first intermediate in the aqueous cleavage of the Ge-Si bond of Ge(SiH3)(OH)2-SiH3 (a cluster model of SiGe) by water (helped by ethylenediamine), 3 further explicit waters, etchant at 1 mol/L, associative path; at this point: adduct by B3LYP-D4/C-PCM -> internuclear distance of the scissile Ge–Si bond to the leaving group 2.400 angstrom
freestanding HfO2 membrane with (-111) faces and 6 cation layers, derived from the monoclinic P21/c polymorph, clean film with 1 Be on the Hf sublattice and 1 O vacancy per cell (A = 44 Å²), Be in the second-outermost cation layer by r2SCAN+rVV10 (remark: not checked against measurements) -> solution energy (taking up wurtzite BeO and giving off monoclinic HfO2) 2.918 eV per Be, E_vac offset change vs. undoped film (dopant-side face − far face) -0.02 eV